{"compound": "α-cristobalite SiO2(101) with 4.9 single silanols per nm²", "system": "band of the bend of OH bonded to Si (mixed with the Si-O stretch of OH bonded to Si; motion of the slab's own bonds; 5 modes per cell) at the reacting site after the step Zr-O-H* + HfCl4 → Zr-O-HfCl3* + HCl (earlier: ZrCl4 binds at O-H and loses Cl as HCl, then H2O replaces the grafted group's Cl with OH, releasing HCl (three times)), 1.6 nm² cell", "method": "r2SCAN+rVV10", "remark": "such values missed their lab check in r2SCAN+rVV10; the product may have lower forms", "harmonic wavenumber (intensity-weighted mean) [cm-1]": 907}
{"compound": "hydroxylated α-Al2O3(0001), with 15.3 bridging OH per nm²", "system": "band of the O-H stretch of hydrogen-bonded OH bonded to two Al and Ti (the higher in wavenumber of 2 such; one mode per cell) at the reacting site after the step O-SiMe3* + TiCl4 → O-TiCl3* + SiMe3Cl (earlier: SiMe3(NMe2) binds at O-H and loses NMe2 as HNMe2), 1.4 nm² cell", "method": "r2SCAN+rVV10", "remark": "such values missed their lab check in r2SCAN+rVV10; the product may have lower forms", "harmonic wavenumber [cm-1]": 3511, "harmonic wavenumber with D in place of H [cm-1]": 2558}
{"compound": "zinc-blende GaAs", "space_group": "F-43m", "system": "O on As's site next to Si on As's site, charge 0, Cs symmetry, local vibrational mode: the highest of 6", "method": "HSE06 at r2SCAN's lattice", "harmonic wavenumber (64-site cell, one k-point) [cm-1]": 421}
{"compound": "clean (0001) surface of ruthenium", "system": "band of the Si-F stretch of F bonded to Ru and Si (mixed with the Si-F stretch of F bonded to Si; one mode per cell) at the reacting site before the step F* + SiF3* → SiF4 (earlier: SiF4 dissociates at its bond to F), slab model with a cell area of 1.0 nm²", "method": "rev-vdW-DF2", "remark": "such values missed their lab check in r2SCAN+rVV10", "harmonic wavenumber [cm-1]": 689}
{"compound": "clean (111) surface of iridium", "system": "band of the skeletal bend at C bonded to three C (mixed with the skeletal bend at CH bonded to two C and Ir; skeletal bend at CH bonded to two C and Pt; one mode per cell) at the reacting site after the step Pt(MeCp)Me3 → Pt(MeCp)Me2* + Me*, slab model with a cell area of 1.0 nm²", "method": "DFT-PBEsol", "remark": "such values missed their lab check in r2SCAN+rVV10; other bonds also changed, which the equation doesn't show; the product may have lower forms", "harmonic wavenumber [cm-1]": 364}
{"compound": "β-Si₃N₄(0001) with surface densities of 6.0 nm⁻² for NH₂ and 6.0 nm⁻² for NH", "system": "band of the N-H stretch of weakly hydrogen-bonded NH2 bonded to Hf and Si (the lower in wavenumber of 2 such; one mode per cell) at the reacting site after the step N-H* + HfI4 → N-HfI3* + HI, slab model with a cell area of 1.5 nm²", "method": "rev-vdW-DF2", "remark": "such values missed their lab check in r2SCAN+rVV10; the product may have lower forms", "harmonic wavenumber [cm-1]": 3161}
{"compound": "cubic BAs", "system": "hydrogen interstitial (Hᵢ), charge -1, C3v symmetry, local vibrational mode: the 3rd highest of 4, mostly of atoms other than the defect's H, 2-fold degenerate", "method": "RPBE at r2SCAN's lattice", "remark": "may lie within the host's longitudinal optical band", "harmonic wavenumber (64-site cell, one k-point) [cm-1]": 726}
{"compound": "wurtzite ZnO", "space_group": "P63mc", "system": "F on O's site next to N on O's site, charge +1, Cs symmetry, local vibrational mode: the only one", "method": "DFT (r2SCAN)", "remark": "its lab check passed, but had no case like this", "harmonic wavenumber [cm-1]": 635, "harmonic wavenumber (¹⁵N in place of ¹⁴N at the defect's N) [cm-1]": 617}
{"compound": "hydroxyl-terminated monoclinic HfO₂(1̄11) with 2.3 terminal and 2.3 bridged OH per nm²", "system": "band of the bend of OH bonded to two Hf (the 2nd highest in wavenumber of 4 such; one mode per cell) at the reacting site after the step O-H* + Si(nPr)Cl3 → O-Si(nPr)Cl2* + HCl, slab model with a cell area of 1.3 nm²", "method": "rev-vdW-DF2", "remark": "such values missed their lab check in r2SCAN+rVV10; the product may have lower forms", "harmonic wavenumber [cm-1]": 993}
{"compound": "clean (110) surface of molybdenum", "system": "band of the in-plane vibration of H bonded to three Mo (the highest in wavenumber of 3 such; 2 modes per cell) at the reacting site after the step SiH2* → SiH* + H* (earlier: SiH4 dissociates at its bond to H, then the fragment gives H to the face), slab model with a cell area of 1.1 nm²", "method": "rev-vdW-DF2", "remark": "such values missed their lab check in r2SCAN+rVV10; the product may have lower forms", "harmonic wavenumber (intensity-weighted mean) [cm-1]": 894}
{"compound": "rutile GeO₂", "space_group": "P4₂/mnm", "system": "complex formed by a fluorine substitutional on oxygen and a silicon substitutional on germanium (FO–SiGe), charge +1, C2v symmetry, local vibrational mode: the 2nd highest of 2, in a phonon gap", "method": "DFT (r2SCAN)", "remark": "its lab check passed, but had no case like this; may lie within the host's longitudinal optical band", "harmonic wavenumber [cm-1]": 483}
{"compound": "wurtzite GaN", "space_group": "P6₃mc", "system": "complex formed by a boron substitutional on gallium and a native nitrogen interstitial (B_Ga–Nᵢ), charge +3, Cs symmetry, local vibrational mode: the 3rd highest of 13", "method": "HSE06 at r2SCAN's lattice", "harmonic wavenumber [cm-1]": 1237}
{"compound": "clean (111) surface of aluminum", "system": "band of the skeletal bend at CH bonded to Al and two C (mixed with the skeletal bend at CH bonded to two C; one mode per cell) at the reacting site after the step RuCp2 → Ru(C5H5)* + C5H5*, slab model with a cell area of 1.1 nm²", "method": "r2SCAN+rVV10", "remark": "such values missed their lab check in r2SCAN+rVV10; the product may have lower forms", "harmonic wavenumber [cm-1]": 583, "harmonic wavenumber with D in place of H [cm-1]": 523}
{"compound": "zinc-blende Si₀.₅Ge₀.₅", "system": "complex formed by a fluorine interstitial and an oxygen interstitial (Fᵢ–Oᵢ), an ordered alloy, charge +1, Cs symmetry, local vibrational mode: the 3rd highest of 5, mainly a stretch of Ge-O", "method": "PBEsol at r2SCAN's lattice", "harmonic wavenumber (64-site cell, one k-point) [cm-1]": 550}
{"compound": "Si(100)-(2×1), with one H on each dimer atom", "system": "band of the antisymmetric deformation of CH3 bonded to N (4 modes per cell) at the reacting site after the step Si-H* + Mo(NtBu)2(NMe2)2 → Si-Mo(NtBu)2(NMe2)* + HNMe2, 1.2 nm² cell", "method": "r2SCAN+rVV10", "remark": "the product may have lower forms", "harmonic wavenumber (intensity-weighted mean) [cm-1]": 1474, "harmonic wavenumber with D in place of H [cm-1]": 1058}
{"compound": "zinc-blende InP", "system": "complex formed by a phosphorus vacancy and a hydrogen interstitial (V_P–Hᵢ), charge +2, C3v symmetry, local vibrational mode: the 2nd highest of 2, a bend or wag of H across its bond to In, 2-fold degenerate", "method": "PBEsol at r2SCAN's lattice", "harmonic wavenumber (64-site cell, one k-point) [cm-1]": 418}